{"compound": "Ge3Ga3Sb3SeS2", "space_group": "#157", "system": "-1% axial strain in the [11-20] direction", "method": "HISS", "calculated Eg (direct) [eV]": 1.002}
{"compound": "ordered LaIn0.5Ga0.5", "space_group": "#225", "method": "SevenNet-0 (machine-learned potential)", "softest optical mode frequency at q = 0 (negative if unstable) [cm^-1]": 62.95}
{"compound": "Mn4Al3Si", "space_group": "P4/mmm", "method": "PBEsol", "bulk modulus B0 [GPa]": 177}
{"compound": "BaTiIrIn", "space_group": "F-43m", "method": "N12", "formation energy [eV/atom]": 0.23}